CoCl3 (space group C2/m)
functional: r²SCAN+rVV10
lattice constant a: 5.721 Å
lattice constant b: 9.907 Å
lattice constant c: 5.924 Å

WTi2VC4 (space group R3m), (11-20) surface, 6.0 Å film
functional: HSE
computed band gap: 0.00 eV

MgScGa (space group P-62m), (10-10) surface, 18.1 Å film
functional: SG4
density of states within about 0.2 eV of the Fermi level: 0.562 states/eV per atom

LaHfNbN3 (space group P21/m)
functional: GGA-PBEsol
bulk modulus: 227 GPa

Mn2GaGe(100) surface (space group I4mm), 5.4 Å slab
functional: r²SCAN
net moment: 1.53 μB per atom

FeIn2Se4 (space group I-42m), Li_Fe center, 1-in-5 replacement
functional: PBEsol+DMFT
largest lasting moment of a d shell in the paramagnet: 3.388 μB
largest instantaneous moment of a d shell: 3.459 μB

Na2CdSiSe2S2 (space group C2)
functional: TASK
mean electron mass: 0.94 electron masses

YI3, V_Y^{×} center in a sheet, 32-atom supercell, I-rich conditions
functional: GGA-PBEsol
defect formation energy: 0.51 eV

CsCl-type RuSi (space group Pm-3m), Pb substituting for Si, 1 in 16
functional: r²SCAN+SOC
density of states within about 0.4 eV of the Fermi level: 0.175 states/eV per atom

Fe2CoNi2 (space group R-3m)
functional: PET-OMat-S (machine-learned potential)
elastic constant C44: 51.87 GPa
Poisson's ratio (Hill average): 0.346
longitudinal speed of sound in a polycrystal: 5.364 km/s
transverse speed of sound in a polycrystal: 2.600 km/s
elastic Debye temperature: 389.6 K

Ta5Mn (space group Cmmm)
functional: RPA@r²SCAN
energy of formation: -0.01 eV per atom

TaMoSSe3 (space group P3m1), V_Ta^{×} center (next to 3 S and 3 Se), 48-atom cell, chemical potentials of the pure elements
functional: HSE06+D3(BJ)
remark: doubtful: it includes the strain energy of another functional's geometry
defect formation energy: 4.72 eV

Sr2MgAg (space group P4/mmm), Zn_Mg center, 1-in-8 replacement
functional: r²SCAN
substitution energy: -0.16 eV

TiMoC (space group R3m), Nb_Mo center (site 2 of 2), 1-in-8 replacement
functional: r²SCAN
density of states within about 0.4 eV of the Fermi level: 0.727 states/eV per atom

ordered CdSe0.25Te0.5S0.25 (space group Pm)
functional: GGA-PBEsol
volume: 30.2 Å³ per atom

Ba3SiO (space group Imma), V_Si^{×} center, calculated in a cell of 30 atoms
functional: GGA-PBEsol
remark: doubtful: the moment doesn't fit the electron count, so bands are partly filled on this k-mesh
net spin moment of the cell: 0.701 μB
largest spin moment on one atom: 0.037 μB